Calculated properties

* diffusion of the Mo vacancy along the coincidence interface of tetragonal MoSi2(110) with two sheets of graphene, matched at 4:13 surface cells, rotated by 13.9°, graphene strained by 2.1% and 1.8%: r2SCAN+rVV10 (remark: the same calculation in r2SCAN missed its lab check; an idealized interface) segregation energy relative to the same defect in bulk MoSi$_{2}$ (negative = favourable) -2.22 eV
* diffusion of the pair of substitutional S and a vacancy on Si sites along the (103)[010] symmetric tilt grain boundary in C11b MoSi2: GGA-PBEsol (remark: not checked against measurements) segregation energy relative to the same defect in bulk MoSi$_{2}$ (negative = favourable) -1.32 eV
* diffusion of the Si vacancy along the coincidence interface of tetragonal MoSi2(110) with Ti(0001), matched at 4:9 surface cells, rotated by 0.1°, Ti strained by 2.8% and 2.5%: RPBE (remark: the same calculation in r2SCAN missed its lab check; an idealized interface) segregation energy relative to the same defect in bulk MoSi$_{2}$ (negative = favourable) -1.20 eV
* diffusion of the Si vacancy along the coincidence interface of tetragonal MoSi2(110) with TiN(001), matched at 6:12 surface cells, rotated by 1.7°, TiN strained by 2.7% and -3.8%: RPBE (remark: the same calculation in r2SCAN missed its lab check; an idealized interface) segregation energy relative to the same defect in bulk MoSi$_{2}$ (negative = favourable) -1.32 eV